Calculated properties

1. Li31MnO8Cl16 (P4mm): r2SCAN meta-GGA density 2.10 g/cm³, cohesive energy 3.65 eV/atom
2. heterogenite-2H (CoHO2): r²SCAN+rVV10 density 5.08 g/cm³, energy above competing phases 16 meV/atom, cohesive energy 4.54 eV/atom [expt.: density = 4.912 g/cm³ (heterogenite, calculated from X-ray cell)]
3. C2CeCo (Amm2): r2SCAN meta-GGA density 7.27 g/cm³, energy above competing phases 10 meV/atom, cohesive energy 6.30 eV/atom, states at Fermi level 0.33 per eV per atom
4. As6CdO24Ti4 (R-3): r2SCAN meta-GGA density 3.91 g/cm³, energy above competing phases 0 meV/atom, cohesive energy 5.02 eV/atom
5. Li2MgO8Ti3 (P6_3mc): r2SCAN meta-GGA density 3.56 g/cm³, energy above competing phases 38 meV/atom, cohesive energy 6.04 eV/atom
6. Cu2HO3SSeY2 (R-3m): r²SCAN+D4 density 5.37 g/cm³, states at Fermi level 0.132 per eV per atom
7. CsGaSe3 (R-3): r²SCAN+rVV10 density 4.40 g/cm³, energy above competing phases 59 meV/atom, cohesive energy 3.27 eV/atom
8. Br5F11Pt4 (P1): r²SCAN+rVV10 density 6.67 g/cm³, energy above competing phases 19 meV/atom, cohesive energy 3.17 eV/atom